Within r2SCAN+rVV10//rev-vdW-DF2, RhCl3* dissociation to RhCl2* + Cl* on B/Rh(111) with 23.8 B atoms/nm² (slab area 1.01 × 10⁻¹⁴ cm² per cell) (remark: the same calculation in rev-vdW-DF2 missed its lab check on clean surfaces' barriers; the layer has a lower arrangement that the search missed; the saddle has no imaginary mode on a rigid slab; the surface itself rearranges; counts from the reactant's rearranged layer; the saddle is mainly another motion than the bond's breaking; the slab's lower magnetic state isn't used) is found to have a transition-state energy referenced to the vapor-phase reactant of -5.72 eV.
the reaction N2H4* → 2 NH2* on Ru(0001) precovered with 3.1 Me-amd per nm² (1.59 nm² cell, Me-amd: N,N'-dimethylacetamidinate) was studied in rev-vdW-DF2 (remark: this method missed its lab check on clean surfaces' barriers; any barrier to entering the layer is left out), where its transition-state energy referenced to the vapor-phase reactant equals -0.19 eV.
Within rev-vdW-DF2, HCOOH* → HCOO* + H* on Mo(110) already carrying 2.7 × 10¹⁴ CH2CHCH2/cm² (slab area 1.12 × 10⁻¹⁴ cm² per cell) (remark: this method missed its lab check on clean surfaces' barriers; any barrier to entering the layer is left out; further bonds break past the saddle) is found to have a transition-state energy referenced to the vapor-phase reactant of -1.12 eV.